Computed values

At the HSE06 + SOC level, HgIn₄P₄S (R3m, no. 160) shows an intrinsic carrier concentration at 600 K of 1.5e+14 cm^-3 and an intrinsic carrier concentration at 900 K of 1.3e+16 cm^-3.

At the r2SCAN and r2SCAN+rVV10 level, SrCaMgAsP (Cmc2₁, no. 36) (remark: signs depend on the cell's orientation) shows a bare electronic contribution to r33 of 0.70 pm/V, a bare electronic contribution to r23 of -0.59 pm/V, a bare electronic contribution to r42 of -0.58 pm/V, a bare electronic contribution to r13 of 0.37 pm/V and a bare electronic contribution to r51 of 0.36 pm/V.

According to r2SCAN+rVV10, ZrSeS (P3m1, no. 156) (at a temperature of 300 K) has a median mean free path of heat-carrying phonons of 67 nm, a median phonon group velocity (heat-carrying modes) of 3.0 km s⁻¹ and a median heat-carrier lifetime of 21 ps.

According to r2SCAN and PBEsol+U, AgAuCr₂Se₄ (P6̄m2, no. 187) (remark: signs depend on the cell's orientation) has a piezoelectric modulus d22 of 0.6 pC/N.